{"formula": "BaB₂SiSe₆", "sg": "P1, no. 1", "xc": "DFT-PBEsol", "remark": "without LO-TO splitting", "highest optical phonon frequency at Γ [cm⁻¹]": 625}
{"formula": "BaAgCuZn", "sg": "R3m, no. 160", "xc": "DFT-PBEsol", "remark": "without LO-TO splitting", "highest optical phonon frequency at Γ [cm⁻¹]": 184}